Simulation summary

compound & case & method & remark & segregation energy from a substitutional site in bulk Ir (negative if bound) [eV] \\
\hline
phosphorus impurity at the CSL Σ9 (221)[1-10] symmetric tilt boundary in fcc iridium & substituting for Ir in the grain-boundary plane, one solute per 0.89 nm² of GB area & DFT (r2SCAN) & this method missed its lab check & -1.52 \\